B3LYP-D4/C-PCM with no outer waters gives aqueous [Fe(C3H4N2)(OH)(H2O)4]⁺ (octahedral, quintet, ligand bound by 1 ring N, protonated at ring N; ligand, in any protonation state: pyrazole) a bond length from Fe to the ligand's ring N of 2.183 Å, a bond length from Fe to hydroxide of 1.970 Å, a shortest bond length from Fe to water of 2.215 Å and a longest bond length from Fe to water of 2.233 Å.